Task: estimate the HSE06 result for Cu vacancy in Cu2ZnSnSe3S [P1] (site 1a at 0.3 0.76 0.53).
Answer: transition level ε(0/-) measured from the VBM 0.03 eV and transition level ε(0/-) measured down from the CBM 0.87 eV

Task: estimate the r2SCAN result for cubic perovskite strontium cobaltite [Pm3̄m].
Answer: nearest-neighbour bond length d(Co–O) 1.90 Å and nearest-neighbour bond length d(Sr–O) 2.69 Å

Task: estimate the HSE06 result for the (10-2) surface of TbMoO4F [P21/c] (ending in O over F and 2 O, from the bulk band edges) (remark: 4f levels left out).
Answer: VBM depth below vacuum 8.88 eV

Q: What does r2SCAN on a learned potential's paths give for vacancy-mediated silver self-diffusion in 2H-silver (path: the easiest)?
A: The migration energy barrier is 0.56 eV.

Task: estimate the r2SCAN+rVV10 with HSE06 band edges result for a selenium-site vacancy in WSeS (tungsten sulfoselenide) [P3̄m1] (in the growth environment that most promotes this defect).
Answer: defect formation energy E^f for a mid-gap Fermi level 1.95 eV

Task: estimate the r2SCAN+rVV10 with HSE06 band edges result for antisite oxygen on the germanium sublattice in antiperovskite Sr₃GeO [Pnma] (in the growth environment that most promotes this defect) (remark: further charges may be stable).
Answer: defect formation energy E^f for a mid-gap Fermi level 1.95 eV

Task: estimate the r2SCAN with HSE06 band edges result for a tin substitutional on bismuth in BiMgVO₅ [P2₁/c] (in the growth environment that most promotes this defect) (remark: further charges may be stable).
Answer: charge-state +1 formation energy (E_F at the VB maximum) -0.96 eV, charge-state 0 formation energy (E_F at the VB maximum) 1.49 eV and charge-state -1 formation energy (E_F at the VB maximum) 3.90 eV

Q: What does r2SCAN with HSE06 band edges give for an oxygen substitutional on nitrogen in ZnGa₂GeN₄ [I4̄2m] (in equilibrium with the competing phases the host would decompose into)?
A: The defect formation energy E^f for a mid-gap Fermi level is 0.09 eV.